Simulation summary

DFT-r2SCAN gives a Cu_Ti center in L21 TiCo2Al (12.5% Cu) an a-axis lattice constant of 5.790 angstrom, an average distance from the dopant site to its 8 nearest neighbors of 2.477 angstrom and a relative change in mean atomic volume of -0.493 %. vdW-DF predicts that hexagonal ScCuGe (P-62m, No. 189) has an average DOS within approximately ±0.2 eV of the Fermi level of 0.165 states/eV per atom. r²SCAN+SOC gives a Ta_W[0] center (site 2 of 2) in trigonal Ti2TaW2N5 (P3m1, No. 156) (40-atom cell) an average DOS within approximately ±0.4 eV of the Fermi level of 0.400 states/eV per atom. DFT-r2SCAN gives the (110) tetragonal YSc2Al surface (P4mm, No. 99) (4.7 Å film) a surface energy of 1.12 J m-2. DD-RSH-CAM gives trigonal RbGeSbBr6 (P312, No. 149) a computed widest band gap in the vicinity of the Fermi level of 4.369 eV and a computed ε(lowest unoccupied) − ε(highest occupied) of 4.369 eV. DFT-PBEsol predicts that a V_Se[0] center (site 3 of 3) in monoclinic Zn4SSe3 (Cm, No. 8) (32-atom cell, from the pure elements) has an E_form of 3.47 eV. DFT-PBEsol gives hexagonal V4InGaC2 (P-6m2, No. 187) (remark: without LO-TO splitting) a highest Γ-point phonon frequency of 712 cm-1. optPBE-vdW predicts that HfTiCo2Cu2Al2 (P-4m2) has an average DOS within approximately ±0.4 eV of the Fermi level of 0.719 states/eV per atom. DFT-r2SCAN gives Au substituting for Ta in D022 TaAl3 (I4/mmm) (1 in 9) an a-axis lattice constant of 3.870 angstrom, a lattice constant c of 8.413 angstrom, an average distance from the dopant site to its 12 nearest neighbors of 2.834 angstrom and a relative change in mean atomic volume of 0.676 %. DFT-r2SCAN predicts that a V_Pt[0] center in cubic PtAg7 (Fm-3m, No. 225) (32-atom cell, Pt-rich) has an E_form of 1.46 eV. DFT-PBEsol gives a Be_Mg center in cubic CaMgRuH6 (F-43m, No. 216) (1 in 8) a computed widest band gap in the vicinity of the Fermi level of 2.255 eV and a computed ε(lowest unoccupied) − ε(highest occupied) of 2.255 eV. DFT (LDA) predicts that triclinic SnAu2F8 (P-1, No. 2) has a computed energy gap of 1.37 eV. DFT-PBEsol gives monoclinic IrTe5 (C2/m, No. 12) a V/N of 27.7 Å3/atom. DFT-HSE06 predicts that rhombohedral HfTi3C2N2 (R3m, No. 160) has an average DOS within approximately ±0.2 eV of the Fermi level of 0.255 states/eV per atom. DFT-r2SCAN gives monoclinic Pb2ZnHgTe4 (P2/m, No. 10) an average DOS within approximately ±0.4 eV of the Fermi level of 0.245 states/eV per atom. SevenNet-0 (machine-learned potential) gives a Ge_Pb center (6-fold site) in tetragonal lead tetroxide (P42/mbc, No. 135) (1 in 12) a substitutional energy of -2.06 eV. DFT-PBEsol gives Pd substituting for Pt (site 1 of 4) in CoPt7Ni6 (C2/m) (1 in 21) an average DOS within approximately ±0.4 eV of the Fermi level of 1.421 states/eV per atom, a spin polarisation near the Fermi level of -37.77 %, a total magnetization of the cell of 25.32 Bohr magnetons and a largest atomic spin magnetic moment of 1.978 Bohr magnetons. DFT-r2SCAN gives a Zn_Al[0] center in tetragonal Zn3Al (I4/mmm, No. 139) (32-atom cell) an average outward breathing displacement of the defect's nearest neighbours of -0.011 angstrom and a maximum atomic displacement in the host lattice of 0.020 angstrom. PBEsol+DMFT predicts that the (010) monoclinic Mn2Ag2AlS6 surface (C2/m, No. 12) (15.2 Å film) has a largest paramagnetic-state d-shell local moment at long times of 3.643 Bohr magnetons and a maximum short-time (τ = 0) d-shell moment of 3.800 Bohr magnetons. SOGGA gives an Ag_Ru center (site 1 of 2) in monoclinic Ru3Rh2CoAl6 (C2/m, No. 12) (1 in 6) (remark: doubtful: it includes the strain energy of another functional's geometry) a substitutional energy of 0.85 eV. DFT-PBEsol predicts that a V_Pd[0] center (site 1 of 5) in tetragonal MgZr3Pd12 (P4/mmm, No. 123) (32-atom cell, from the pure elements) has an E_form of 1.81 eV. BEEF-vdW gives the (010) surface of Sc2Te3 (Immm) (14.4 Å film) (remark: doubtful: it includes the strain energy of another functional's geometry) a surface energy of 0.29 J m-2. WC predicts that a Pb_i[0] center in orthorhombic Ba3Ti2PbO9 (Amm2, No. 38) (30-atom cell, from the pure elements) (remark: doubtful: it includes the strain energy of another functional's geometry) has an E_form of 7.66 eV. DFT-PBEsol gives cubic BaPdGa (P213, No. 198) a V/N of 26.4 Å3/atom.